Calculated properties

| Crystal | Space group | System | Functional | Remark | Result |
|---|---|---|---|---|---|
| GeH$_{3}$Cl + AlH$_{3}$ → GeH$_{4}$ + AlH$_{2}$Cl (gas-phase ligand exchange) | - | - | ωB97X-D3(BJ) | - | internuclear separation of the reacting Ge–Cl bond in the first reactant 2.15 Å; Mayer bond order (MBO) of the reactive Ge–Cl bond in the first reactant 1.01; Hirshfeld stockholder charge of the first reactant's germanium atom 0.33 e; reacting Al-H bond distance in reactant 2 1.59 Å; MBO(Al–H) for the reacting bond in the second reactant 0.95; Hirshfeld atomic charge q(Al) in the second reactant 0.49 e |
| reaction Ni(CH2CHCH2)(Cp)* → Ni(cyclo[CCHCHCHCH])(CH2CHCH2)* + H* on Al/Ni-terminated NiAl(110) precovered with 4.3 C2H5 per nm² | - | lateral cell area: 0.94 nm² | harmonic transition-state theory on r2SCAN+rVV10//rev-vdW-DF2 | the same calculation in rev-vdW-DF2 missed its lab check on clean surfaces' barriers; the layer rearranges into a higher form than its reference, and a lower one may exist; may be too fast, as any rise to the separated fragments isn't counted | log10 k$_{fwd}$ (s⁻¹) at 200 °C 3.8; log10 k$_{fwd}$ (s⁻¹) at 300 °C 5.2; log10 k$_{fwd}$ (s⁻¹) at 400 °C 6.2; log10 of the probability of reaction per impinging gas molecule at 300 °C, provided the layer does not block it -6.2 |
| otherwise clean AlSb(110) | - | reaction AsH3(g) + CH3* → AsH2* + CH4(g) (exchange with a surface group; the molecule's H atom bonds to the surface group's C atom, and the rest of the molecule stays on the surface) at a surface Al atom, a neighbouring Sb bears H, 1.61 nm² cell | transition-state theory on RPBE//r2SCAN+rVV10 | not checked against measurements | lg(r/s⁻¹) per free surface site, gas → TS, 1 Torr, 400 °C -4.9; lg(r/s⁻¹) per free surface site, gas → TS, 1 Torr, 550 °C -3.7; lg(r/s⁻¹) per free surface site, gas → TS, 1 Torr, 700 °C -2.8; log10 k$_{ads}$→TS (k in s⁻¹) at 400 °C 3.9 |
| Si(100)-(2×1), with one H on each dimer atom | - | band of the Hf-N stretch of N bonded to two C and Hf (mixed with the rock of CH3 bonded to C; 3 modes per cell) at the reacting site after the step Si-H* + Hf(NEtMe)4 → Si-Hf(NEtMe)3* + HNEtMe, 1.2 nm² cell | rev-vdW-DF2 | the product may have lower forms | intensity-weighted harmonic frequency ΣI_iω_i/ΣI_i 565 cm-1 |
| the reaction Rh(acac)2* + O* → Rh(acac)* + CH3C(O)2CHC(CH3)O* on Rh(100) | - | acac: acetylacetonate | RPBE//rev-vdW-DF2 | this method puts whole depositions too far uphill | reaction energy at infinite separation of the adsorbed species 0.19 eV |
| 4H-SiC | P63mc | Al on Si's site next to interstitial H, 4H polytype, charge 0, on the Si site with 4 C at 1.88 to 1.89 Å | r²SCAN | such values missed their lab check | initial-state C 1s core-level binding-energy shift relative to the perfect crystal, averaged over 2 atoms 3.2 Å from the defect center 0.08 eV; C 1s binding energy shift relative to defect-free bulk in the initial-state approximation (single atom 3.5 Å from the defect centre) 0.23 eV; initial-state Si 2p core-level binding-energy shift relative to the perfect crystal, averaged over 2 atoms 3.5 Å from the defect center -0.04 eV; C 1s binding energy shift relative to defect-free bulk in the initial-state approximation (single atom 4.5 Å from the defect centre) 0.12 eV; Si 2p binding energy shift relative to defect-free bulk in the initial-state approximation (single atom 5.4 Å from the defect centre) 0.12 eV |
| HfN | Fm-3m | Rh migration by the vacancy mechanism, on N's site, paired with a vacancy of N | PBEsol on r2SCAN geometries | not checked against measurements | binding energy of the solute–vacancy pair (positive values mean binding) 0.05 eV |
| Mg adatom on W(211) | - | - | transition-state theory on r2SCAN+rVV10 with PBEsol's prefactor | this method missed its lab check on barriers; the program warned about an electronic state; the slab's magnetism may be an artefact | site-to-site jump frequency per path along the second-easiest direction at 25 °C 3.6e-07 s⁻¹; site-to-site jump frequency per path along the second-easiest direction at 100 °C 0.0027 s⁻¹; site-to-site jump frequency per path along the second-easiest direction at 250 °C 71 s⁻¹; site-to-site jump frequency per path along the second-easiest direction at 400 °C 20000 s⁻¹ |
| trinickel silicide (Ni$_{3}$Si) | Pm-3m | Na interstitial ($\mathrm{Na_{i}}$) | RPBE on r2SCAN geometries | not checked against measurements; it pushes an atom of Ni off its site | E$_{sol}$(Na) vs. bulk Na 5.57 eV |
| amorphous Ga-Zn-O with Ga:Zn = 1:1 | - | Ga atom (bonded to 4 O; 3.84 Å from the defect) at an O vacancy holding one H (charge -1; as H on metal; the missing O was bonded to 1 Ga and 2 Zn; nearest metals Zn at 1.5 Å, Zn at 2.1 Å, Ga at 2.7 Å, Ga at 2.9 Å and Ga at 3.4 Å) | HSE06 on r2SCAN geometries | such values missed their lab check; a learned potential made the glass; metals trap two of the electrons | ⁷¹Ga quadrupolar coupling constant C_Q -18.4 MHz |
| amorphous In-Ga-O with In:Ga = 1:2 | - | O atom (bonded to 1 In and 2 Ga; 2.54 Å from the defect) at interstitial H (charge -1; as H on metal; nearest metals Ga at 1.6 Å, Ga at 2.2 Å, Ga at 2.6 Å, In at 2.8 Å and Ga at 3.1 Å) | HSE06 on r2SCAN geometries | such values missed their lab check; a learned potential made the glass; usually not the lowest form at this charge | NQCC C_Q for ¹⁷O 5.73 MHz |
| low-density amorphous InGaZnO$_{4}$ (5.24 g/cm³) | - | Ga atom (bonded to 4 O; 2.89 Å from the defect) at interstitial H (charge +1; as a hydroxyl; nearest metals Zn at 2.4 Å, Zn at 2.4 Å, Zn at 2.7 Å, In at 2.8 Å and Ga at 2.9 Å) | HSE06 on r2SCAN geometries | such values missed their lab check; a learned potential made the glass; includes a lasting rearrangement of the glass | ⁷¹Ga quadrupolar coupling constant C_Q 18.3 MHz |
| amorphous In-Ga-O with In:Ga = 2:1 | - | In atom (bonded to 6 O; 3.17 Å from the defect) at an O vacancy (charge +2; the missing O was bonded to 3 In and 1 Ga; nearest metals In at 2.3 Å, Ga at 2.4 Å, In at 2.5 Å, In at 3.2 Å and Ga at 3.5 Å) | HSE06 on r2SCAN geometries | such values missed their lab check, which had only other elements; a learned potential made the glass | ¹¹⁵In NMR quadrupolar coupling parameter C_Q 338 MHz |
| gaseous ZnHPh | - | name: hydrido(phenyl)zinc | CCSD(T)//ωB97X-D3(BJ) | not checked against measurements; the ion is at best metastable | EA_adiab -0.21 eV; vertical detachment energy of the anion 0.60 eV |
| amorphous In-Zn oxide (In:Zn = 1:5) | - | Zn atom (bonded to 3 O; to 4 O without the defect; 1.73 Å from the defect) at an O vacancy (charge 0; the missing O was bonded to 4 Zn; nearest metals Zn at 1.6 Å, Zn at 1.7 Å, Zn at 1.8 Å, Zn at 2.0 Å and Zn at 3.4 Å) | HSE06 on r2SCAN geometries | such values missed their lab check; a learned potential made the glass; the sign means little, as η is near 1 | zinc-67 quadrupolar coupling C_Q -17.3 MHz |
| shorted capacitor of tetragonal (P4mm) BaTiO3 (001) on SrO-ended SrRuO3(001) and under TiN(001) | - | 17 cation planes thick, ending in TiO2, cubic perovskite SrRuO3 and rock-salt TiN strained to fit the film, abrupt single-domain model, polarized away from the top interface | r2SCAN+rVV10 | not checked against measurements; the top electrode is strained by up to 6.1%; sensitive to the k-mesh; sensitive to spin; a band edge is near the Fermi level in r2SCAN+rVV10, so carriers may spill into the film | internal electric field along the film normal (positive along the polarization) 0.1 MV/cm |
| pre-reaction complex for the gas-phase abstraction reaction MoOCl$_{3}$ + SiCl$_{3}$ → MoOCl$_{2}$ + SiCl$_{4}$ | - | triplet electronic state | ωB97M-V//ωB97X-D3(BJ) | not checked against measurements | ΔH_298 with respect to the isolated reactants -51.2 kJ mol⁻¹ |
| wurtzite AlN | P63mc | Ni on Al's site, charge -2, spin 1/2, about Cs symmetry, nucleus: Al with 4 N at 1.88 to 1.89 Å, 5.06 Å from the atom with the most spin | DD-PBE0 on HSE06 geometries | the isotropic part lacks core polarization | isotropic hyperfine parameter a for ²⁷Al 3.59 MHz; ²⁷Al anisotropic hyperfine constant b (A∥ = a + 2b) 0.43 MHz |
| elemental ruthenium (Ru) | P6$_{3}$/mmc | H-S pair (interstitial H and S on Ru's site), periodic simulation cell of 96 sites | r²SCAN | not checked against measurements | binding energy of the lowest-energy configuration found (positive = attractive) 0.255 eV |
| o-phase Hf$_{0.5}$Zr$_{0.5}$O$_{2}$ MIM stack (TiN(111) electrodes, O excess of 5.6 atoms nm⁻²) | - | Si on Ti's site (in the electrode's outer plane that the polarization points towards; nearest its centre are Si at 0.0 Å, N at 1.8 Å and O at 1.8 Å) in a stack | PBEsol on r2SCAN geometries | atoms' shifts narrowly missed their lab check; one small model of the interface; the oxide has a head-to-head domain wall | initial-state Hf 4f binding energy shift due to the defect, for a single atom 3.3 Å from the defect centre 0.10 eV |
| InN (P63mc) with C on 6.25% of the In sites (2.0×10²¹ cm⁻³) | - | periodic array of neutral dopants, at the undoped r2SCAN lattice, site symmetry m, no spin-orbit coupling | TASK on r2SCAN geometries | the same calculation in HSE06 missed its lab check; the host is distorted throughout the cell; the Fermi level is uncertain | Fermi energy E$_{F}$ above the valence-band maximum (VBM) 2.190 eV; energy upshift ΔE of the fundamental absorption edge 1.879 eV |
| product complex for the gas-phase ligand-exchange reaction WO(CH$_{3}$)$_{2}$F$_{2}$ + Al(CH$_{3}$)$_{3}$ → WO(CH$_{3}$)$_{3}$F + Al(CH$_{3}$)$_{2}$F | - | singlet spin state | r2SCAN-D4//ωB97X-D3(BJ) (ωB97X-V for some structures) | not checked against measurements | ΔH_298 with respect to the isolated reactants -169.5 kJ mol⁻¹ |
| amorphous In-Ga-Zn oxide (In:Ga:Zn = 1:1:2) | - | Zn atom (bonded to 4 O; 3.96 Å from the defect) at an O vacancy (charge 0; the missing O was bonded to 1 Ga and 3 Zn; nearest metals Ga at 1.4 Å, Zn at 1.7 Å, Zn at 1.7 Å, Zn at 2.3 Å and Zn at 3.3 Å) | LAK on r2SCAN geometries | such values missed their lab check; a learned potential made the glass | zinc-67 quadrupolar coupling C_Q -21.4 MHz |
| Al(CH3)2 adsorbed on Al/Ir-terminated IrAl(110) precovered with 15.6 Ir per nm² | - | 1.02 nm² cell | optB88-vdW//rev-vdW-DF2 | the same calculation in rev-vdW-DF2 missed its lab check on clean surfaces; an adsorbed state may be short-lived | ΔE$_{f}$ (vs. Al(s), CH$_{4}$(g), H$_{2}$(g)) -1.16 eV; weakening of adsorption relative to the clean surface (positive if weaker) -0.63 eV |
| Mg adatom on Cu(110) | - | - | transition-state theory on RPBE with r2SCAN+rVV10's prefactor | the same calculation in r2SCAN+rVV10 missed its lab check on barriers; the prefactor is assumed, and may be tenfold off | atomic exchange rate per path, adatom with surface atom, at 25 °C 9.1e+08 s⁻¹; atomic exchange rate per path, adatom with surface atom, at 100 °C 4.5e+09 s⁻¹; atomic exchange rate per path, adatom with surface atom, at 250 °C 2.8e+10 s⁻¹; atomic exchange rate per path, adatom with surface atom, at 400 °C 7.8e+10 s⁻¹ |
| alpha-aluminium oxide | - | H–F complex ($\mathrm{H_{i}}$–$\mathrm{F_{O}}$), net magnetization 0 μB (q = +2), 1 μB (q = +1), metastable geometry for q = +2 | r²SCAN | one charge is never the lowest (negative U); the pair isn't bound at some charges; one vibration describes it poorly; from an extrapolated curve; such barriers missed their lab check, and real ones can be far lower | classical electron capture barrier at charge +2 from the configuration coordinate diagram 0.36 eV; Marcus barrier for electron capture in charge state +2 0.20 eV; activation barrier for capture of a hole at charge +1, Marcus model 0.01 eV |
| surface reaction Al(CH$_{3}$)$_{3}$_ads → Al(CH$_{3}$)$_{2}$_ads + CH$_{3}$_ads on Mo(321) with a Br precoverage of 6.3 × 10¹⁴ atoms/cm² | - | lateral cell area: 1.11 nm² | optB88-vdW//rev-vdW-DF2 | the same calculation in rev-vdW-DF2 missed its lab check on clean surfaces' barriers; the clean surface's value is doubtful | transition-state energy relative to that on the clean surface, both referenced to the gas phase 1.96 eV |
| polar o-HfO$_{2}$ with 6.25% of the cations replaced by Li and 4.69% of the O sites left vacant as compensation | - | σ = 0, Hf$_{30}$Li$_{2}$O$_{61}$ SQS (one configuration), homogeneous P reversal through Pbcm, O anions traversing the metal planes | r2SCAN+rVV10 | - | volume per cation site at the transition state 32.76 Å3; calculated E$_{g}$ (at the transition state) 3.9 eV |
| amorphous In-Zn oxide (In:Zn = 1:1) | - | In atom (bonded to 5 O; to 6 O without the defect; 2.46 Å from the defect) at an O vacancy (charge +2; the missing O was bonded to 3 In and 1 Zn; nearest metals Zn at 1.8 Å, In at 2.5 Å, In at 2.7 Å, In at 2.7 Å and Zn at 3.0 Å) | r²SCAN | such values missed their lab check, which had only other elements; a learned potential made the glass; includes a lasting rearrangement of the glass | ¹¹⁵In NMR quadrupolar coupling parameter C_Q 370 MHz; asymmetry parameter of the nuclear quadrupole interaction 0.53 |
| fluorinated monoclinic HfO2(-111), with 18.3 F per nm² | - | surface Hf atom (bonded to 3 O and 4 F, and to O of the adsorbate; 2.2 Å below the adsorbate-free surface's top heavy atom) beside intact adsorbed dicobalt hexacarbonyl tert-butylacetylene, coverage 0.76 per nm² | r2SCAN ΔSCF on r2SCAN+rVV10 geometries | its lab check passed, but had no case like this; the surface is metastable, as it has a lower form; a bond of the surface opens; less sure for a transition metal in a compound | initial-state contribution to the Hf 4f7/2 core-level shift relative to the substrate peak 0.82 eV |
| platinum monosilicide (PtSi) | Pnma | MnP-type, b < a < c, uniaxial tension along [010], all other stress components relaxed | r²SCAN | in r2SCAN the structure is unstable, or nearly so, even before it's strained | elastic strain energy per atom under a tensile strain of 15% 155.1 meV per atom; elastic strain energy per atom under a tensile strain of 16.2% 175.5 meV per atom; elastic strain energy per atom under a tensile strain of 17.5% 194.7 meV per atom |
| amorphous Ga-Zn-O with Ga:Zn = 1:2 | - | Zn atom (bonded to 3 O and 1 H; to 4 O without the defect; 1.94 Å from the defect) at an O vacancy holding one H (charge -1; as H on metal; the missing O was bonded to 1 Ga and 3 Zn; nearest metals Ga at 1.8 Å, Zn at 2.1 Å, Zn at 2.2 Å, Zn at 2.8 Å and Zn at 3.2 Å) | r²SCAN | not checked against measurements; a learned potential made the glass; metals trap two of the electrons, and in HSE06 such forms are almost never as stable as charge +1; without the cell's charged background, about 0.2 eV higher per unit of positive charge; with the core hole its sign may differ | ΔE$_{B}$(Zn 1s, initial state) with respect to the pristine-film Zn average 0.72 eV; ΔE$_{B}$(Zn 1s, initial state) with respect to the same site in the defect-free cell 0.81 eV |